Calculated properties

According to TM, rhombohedral Sc4RuCu2Zn in R-3m has a N(E) within ~0.2 eV of E_F of 0.679 states/eV per atom.

At the hybrid DFT (HSE06) level, Au7Al in P-1 shows a N(E) within ~0.2 eV of E_F of 0.238 states/eV per atom.

According to DFT-PBEsol, tetragonal AgCdSeF in P4/nmm has a N(E) within ~0.2 eV of E_F of 0.126 states/eV per atom.

At the DFT (LDA) level, orthorhombic ScWB2 in Amm2 (keeping the TiWB2 lattice) shows a N(E) within ~0.2 eV of E_F of 0.314 states/eV per atom.

According to DFT-PBEsol, HfTaNbWC4 in Cm (-1% uniaxial strain along [001]) has a N(E) within ~0.2 eV of E_F of 0.307 states/eV per atom, an energy relative to the unstrained structure of 1.747 meV atom⁻¹ and a σ (uniaxial, tension positive) of -5.078 GPa.

At the DFT-PBEsol level, Ca3Y in Cmmm (at 6 GPa) shows a N(E) within ~0.2 eV of E_F of 1.473 states/eV per atom and a ⟨v_F⟩ of 1.639 10⁵ m/s.

At the r²SCAN+rVV10 level, rutile VO2 in P42/mnm (+1.5% uniaxial strain along [110]) shows a N(E) within ~0.2 eV of E_F of 0.461 states/eV per atom, a spin polarization ratio near the Fermi energy of 100 % and a maximum local spin moment of 1.145 μ_B.

According to HSE06+D3(BJ), 2H-NbTe2 has a N(E) within ~0.2 eV of E_F of 0.751 states/eV per atom.

At the DFT-PBEsol level, tetragonal AgInGa5 in P4/mmm shows a N(E) within ~0.2 eV of E_F of 0.375 states/eV per atom.

At the DFT (LDA) level, Au5In2Sn2 in P-3m1 (at 0.5 GPa) (remark: doubtful: it relaxed to a cell whose proportions differ from the given one's by over 8%) shows a N(E) within ~0.2 eV of E_F of 0.302 states/eV per atom.

According to HISS, tetragonal MnFe2Al in P4/mmm (keeping the MnFe2Ga lattice) has a N(E) within ~0.2 eV of E_F of 0.319 states/eV per atom, a spin polarization ratio near the Fermi energy of -17.71 % and a maximum local spin moment of 4.048 μ_B.

At the MVS level, rhombohedral MnPtS2 in R-3m shows a N(E) within ~0.2 eV of E_F of 0.506 states/eV per atom, a ⟨v_F⟩ of 4.815 10⁵ m/s, a spin polarization ratio near the Fermi energy of 6.62 % and a maximum local spin moment of 2.914 μ_B.

At the SCAN level, orthorhombic Au4InSb3 in Cmmm (+1.5% (010) biaxial strain) shows a N(E) within ~0.2 eV of E_F of 0.440 states/eV per atom.

According to DFT (r2SCAN), Y6LuGaO in F-43m has a N(E) within ~0.2 eV of E_F of 0.592 states/eV per atom.

At the GW (G0W0@PBEsol) level, CsCl-type PdAl shows a N(E) within ~0.2 eV of E_F of 0.316 states/eV per atom and a ⟨v_F⟩ of 10.39 10⁵ m/s.

According to DFT (r2SCAN), orthorhombic Ti4MnCo in Cmmm has a N(E) within ~0.2 eV of E_F of 1.137 states/eV per atom, a polycrystalline shear modulus in the Voigt-Reuss-Hill approximation of 65.82 GPa, an E_VRH of 173.1 GPa, a polycrystalline Poisson's ratio ν (Hill average) of 0.315, a longitudinal acoustic velocity (polycrystalline average) of 6.398 km s⁻¹ and an aggregate shear-wave velocity V_S of 3.324 km s⁻¹.